1. SrCO3(110) surface (No. 40), 10.7 Å thin film: r2SCAN+D4 specific surface energy 0.40 J/m2
2. In5N2P3(010) surface (No. 8), 7.8 Å thin film: LDA (remark: doubtful: it includes the strain energy of another functional's geometry) specific surface energy 0.82 J/m2